When a neutral In_As center in In4AsP3 (P-43m, No. 215) (supercell size: 32 atoms) is calculated with DFT-PBEsol (remark: doubtful: the moment doesn't fit the electron count, so bands are partly filled on this k-mesh), the total magnetization of the cell is 0.887 μB and the max. atomic spin moment m_s is 0.132 μB. We ran hybrid DFT (HSE06) on an Ag_Sr center in NaCl-type strontium monoxide (25% Ag substitution) (remark: doubtful) and found that its total magnetization of the cell is 1 μB. We ran vdW-DF-cx on a neutral V_N center (next to 2 Ge and 1 Si) in Ge3Si3N8 (P-6, No. 174) (supercell size: 28 atoms) (remark: doubtful) and found that its total magnetization of the cell is 0.333 μB and its max. atomic spin moment m_s is 0.098 μB. When a F_O center in NaCuO2 (sodium cuprate(III)) (C2/m, No. 12) (16.7% F substitution) is calculated with PBE+U, the total magnetization of the cell is 1 μB and the max. atomic spin moment m_s is 0.533 μB. When a neutral Sc vacancy in O3-NaScO2 (R-3m) (28-atom cell) is calculated with mBJ, the total magnetization of the cell is 3 μB and the max. atomic spin moment m_s is 0.506 μB. When a neutral F_i center in GeSi3 (C2, No. 5) (supercell size: 24 atoms) is calculated with MS2 (remark: doubtful), the total magnetization of the cell is 0.000 μB and the max. atomic spin moment m_s is 0.000 μB. We ran DFT (LDA) on a Ti_In center in KInTe2 (I4/mcm, No. 140) (substitution level 1/8) and found that its total magnetization of the cell is 0.927 μB and its max. atomic spin moment m_s is 0.863 μB. We ran DFT (r2SCAN) on a Cl_O center (next to 1 Hf and 1 Ti) in Pb2HfTiO6 (Pmm2, No. 25) (8.33% Cl substitution) and found that its total magnetization of the cell is 1 μB and its max. atomic spin moment m_s is 0.701 μB.